First-principles data

1. Tl2NpF6 (#63): HSE06 hybrid DFT computed VBM–CBM gap 3.79 eV
2. ordered In0.875Ga0.125P (#216): HSE06 hybrid DFT computed VBM–CBM gap 1.41 eV